DFT results

A sheet of Hf2S2TeSe was studied in PET-MAD-S 1.6 (machine-learned potential) (remark: doubtful: the cell and its end members may not have kept one structure), where its mixing energy relative to isostructural HfSSe and HfSTe sheets equals -1.091 meV per atom.